## CoAl intermetallic (Pm-3m), randomly distributed Al_Co substitutional defects, defect concentration 12% on the Co sublattice, 6.1 per 100 sites overall, FM starting configuration, frozen lattice, orientationally averaged
PBEsol + Kubo-Greenwood results
spin-up residual resistivity (spin parallel to the initial moments): 120 micro-ohm cm
spin-down residual resistivity (spin antiparallel to the initial moments): 200 micro-ohm cm

## MoSi2 (molybdenum silicide) (I4/mmm), antisite mixing between the sublattices, chemical long-range order 0.50 (1 ordered, 0 random), started with aligned moments, static atoms, averaged over all directions
LDA + Kubo-Greenwood on PBEsol geometries results
remark: not checked against measurements; the true value may be far higher, owing to localization; the host has few or slow carriers, so it may be off severalfold; run without spin, though such a defect may be magnetic; the lattice partly rebuilt itself on relaxing; a cell changed shape, which a film might not allow; relaxed without spin
spin-up residual resistivity (spin parallel to the initial moments): 560 micro-ohm cm
spin-down residual resistivity (spin antiparallel to the initial moments): 560 micro-ohm cm